Computed values

Formula	Space group	Theory	Remark	Result
Hg2SbI2	P-1	r2SCAN+D3(BJ)	-	hole eff. mass (directional harmonic avg.) 0.668 mₑ
Mo2O2Br7Cl	P1	HSE06+D3(BJ)	doubtful	hole eff. mass (directional harmonic avg.) 1.262 mₑ
tetragonal AgCaSbO$_{4}$	I$\bar{4}$	PBEsol	-	hole eff. mass (directional harmonic avg.) 5.642 mₑ; G$_{Hill}$ 3.62 GPa; VRH Young's modulus 10.53 GPa; elastic modulus C$_{11}$ 57.76 GPa; elastic modulus C$_{12}$ 46.80 GPa
trigonal NaScCdCl$_{6}$	P3	BLYP	doubtful	hole eff. mass (directional harmonic avg.) 2.213 mₑ